With rev-vdW-DF2, we obtain for the CHCHC adsorbate on Rh(100) a shortest bond from adsorbate C to surface Rh of 1.93 Å, a longest C-C bond length within the adsorbate of 1.44 Å and a C-H bond length within the adsorbate of 1.10 Å.